Computed values

formula & symmetry & measured & functional & ε∞ (isotropic average) & orientationally averaged refractive index in the long-wavelength limit & extraordinary minus ordinary refractive index \\
\hline
tetragonal SiO2 & I-4, #82 & SiO2 (amorphous): electronic permittivity 2.098 (extrapolated from visible refractive index, refractive index dispersion); SiO2 (quartz, P3121): refractive index 1.544 (at 589 nm, birefringent), size of the birefringence 0.009 (amethyst quartz) & DFT-PBEsol & 2.148 & 1.466 & 0.002 \\